Calculated properties

Compound & System & Theory & Remark & Result \\
\hline
an isolated pair of neutral Ge and In atoms & lowest electronic state found, relative to the separate atoms & scalar-relativistic Hartree-Fock & not checked against measurements & interatomic potential at 0.3 Å 9597.0 eV; interatomic potential at 0.35 Å 6442.7 eV; interatomic potential at 0.4 Å 4543.2 eV; interatomic potential at 0.5 Å 2300.2 eV; interatomic potential at 0.6 Å 1255.5 eV; interatomic potential at 0.7 Å 746.9 eV \\
an isolated pair of neutral Fe atoms & lowest electronic state found, relative to the separate atoms & scalar-relativistic ωB97M-V & not checked against measurements & interatomic potential at 0.6 Å 561.5 eV; interatomic potential at 0.7 Å 303.2 eV; interatomic potential at 0.8 Å 172.9 eV; interatomic potential at 0.9 Å 100.2 eV; interatomic potential at 1 Å 57.59 eV; interatomic potential at 1.1 Å 32.95 eV \\
an isolated pair of neutral B and Pb atoms & lowest electronic state found, relative to the separate atoms & scalar-relativistic PBE0 & not checked against measurements & interatomic potential at 0.5 Å 692.7 eV; interatomic potential at 0.6 Å 398.3 eV; interatomic potential at 0.7 Å 234.6 eV \\
isolated system of one neutral boron atom and one neutral silicon atom & ΔE = E$_{pair}$ − ΣE_atom, lowest electronic state identified & scalar-relativistic ωB97M-V & not checked against measurements & interatomic potential at 1.3 Å 4.329 eV; interatomic potential at 1.4 Å 1.361 eV; interatomic potential at 1.5 Å -0.688 eV; interatomic potential at 1.6 Å -2.097 eV \\
isolated system of one neutral nitrogen atom and one neutral cadmium atom & ΔE = E$_{pair}$ − ΣE_atom, lowest electronic state identified & scalar-relativistic r2SCAN & not checked against measurements & interatomic potential at 1 Å 51.07 eV; interatomic potential at 1.1 Å 32.45 eV; interatomic potential at 1.2 Å 20.55 eV; interatomic potential at 1.3 Å 12.88 eV; interatomic potential at 1.4 Å 7.929 eV; interatomic potential at 1.5 Å 4.783 eV \\
isolated system of one neutral oxygen atom and one neutral tantalum atom & ΔE = E$_{pair}$ − ΣE_atom, lowest electronic state identified & scalar-relativistic ωB97M-V & not checked against measurements & interatomic potential at 0.5 Å 855.3 eV; interatomic potential at 0.6 Å 466.4 eV; interatomic potential at 0.7 Å 258.1 eV \\
isolated system of one neutral aluminum atom and one neutral calcium atom & ΔE = E$_{pair}$ − ΣE_atom, lowest electronic state identified & scalar-relativistic MP2 & not checked against measurements & interatomic potential at 1.8 Å 5.758 eV; interatomic potential at 2 Å 3.196 eV; interatomic potential at 2.2 Å 1.611 eV; interatomic potential at 2.4 Å 0.699 eV; interatomic potential at 2.6 Å 0.308 eV \\
isolated system of one neutral boron atom and one neutral sodium atom & ΔE = E$_{pair}$ − ΣE_atom, lowest electronic state identified & scalar-relativistic PBE0 & not checked against measurements & interatomic potential at 0.6 Å 101.3 eV; interatomic potential at 0.7 Å 59.93 eV; interatomic potential at 0.8 Å 37.24 eV; interatomic potential at 0.9 Å 24.39 eV; interatomic potential at 1 Å 16.77 eV; interatomic potential at 1.1 Å 11.97 eV \\
isolated system of one neutral sodium atom and one neutral technetium atom & ΔE = E$_{pair}$ − ΣE_atom, lowest electronic state identified & scalar-relativistic MP2 & not checked against measurements; less sure, as one determinant describes the pair poorly & interatomic potential at 0.8 Å 192.4 eV; interatomic potential at 2 Å 1.747 eV; interatomic potential at 2.2 Å 0.626 eV; interatomic potential at 2.4 Å 0.040 eV \\
isolated system of one neutral vanadium atom and one neutral rubidium atom & ΔE = E$_{pair}$ − ΣE_atom, lowest electronic state identified & scalar-relativistic r2SCAN & not checked against measurements; r2SCAN's free V atom has a configuration that isn't the lowest in CCSD(T) & interatomic potential at 1.5 Å 16.60 eV; interatomic potential at 1.6 Å 11.11 eV; interatomic potential at 1.8 Å 4.977 eV; interatomic potential at 2 Å 2.270 eV; interatomic potential at 2.2 Å 0.947 eV; interatomic potential at 2.4 Å 0.352 eV \\
an isolated pair of neutral Be and Ge atoms & lowest electronic state found, relative to the separate atoms & scalar-relativistic MP2 & not checked against measurements & interatomic potential at 0.35 Å 736.8 eV; interatomic potential at 0.4 Å 537.6 eV; interatomic potential at 0.45 Å 399.2 eV; interatomic potential at 0.5 Å 297.7 eV; interatomic potential at 0.6 Å 168.1 eV; interatomic potential at 0.7 Å 99.28 eV \\
isolated system of one neutral neon atom and one neutral niobium atom & ΔE = E$_{pair}$ − ΣE_atom, lowest electronic state identified & scalar-relativistic MP2 & not checked against measurements & interatomic potential at 1.3 Å 20.00 eV; interatomic potential at 1.4 Å 13.04 eV; interatomic potential at 1.5 Å 8.560 eV; interatomic potential at 1.6 Å 5.457 eV; interatomic potential at 1.8 Å 2.128 eV; interatomic potential at 2 Å 0.834 eV \\
isolated system of one neutral beryllium atom and one neutral iron atom & ΔE = E$_{pair}$ − ΣE_atom, lowest electronic state identified & scalar-relativistic LDA & not checked against measurements & interatomic potential at 0.1 Å 7552.4 eV; interatomic potential at 0.125 Å 5288.1 eV; interatomic potential at 0.15 Å 3880.8 eV; interatomic potential at 0.2 Å 2255.9 eV; interatomic potential at 0.25 Å 1393.8 eV; interatomic potential at 0.3 Å 904.4 eV \\
isolated system of one neutral zinc atom and one neutral arsenic atom & ΔE = E$_{pair}$ − ΣE_atom, lowest electronic state identified & scalar-relativistic Hartree-Fock & not checked against measurements & interatomic potential at 2 Å 1.735 eV; interatomic potential at 2.2 Å 0.646 eV; interatomic potential at 2.4 Å 0.244 eV \\
an isolated pair of neutral S and Nb atoms & lowest electronic state found, relative to the separate atoms & scalar-relativistic r2SCAN & not checked against measurements & interatomic potential at 0.5 Å 1226.6 eV; interatomic potential at 0.6 Å 702.2 eV; interatomic potential at 0.7 Å 435.0 eV; interatomic potential at 0.8 Å 278.7 eV; interatomic potential at 0.9 Å 178.5 eV; interatomic potential at 1 Å 113.2 eV \\
isolated system of one neutral gallium atom and one neutral iodine atom & ΔE = E$_{pair}$ − ΣE_atom, lowest electronic state identified & scalar-relativistic ωB97M-V & not checked against measurements & interatomic potential at 0.3 Å 9842.2 eV; interatomic potential at 0.35 Å 6639.8 eV; interatomic potential at 0.4 Å 4683.5 eV; interatomic potential at 0.45 Å 3301.1 eV; interatomic potential at 0.5 Å 2368.2 eV; interatomic potential at 0.6 Å 1319.5 eV \\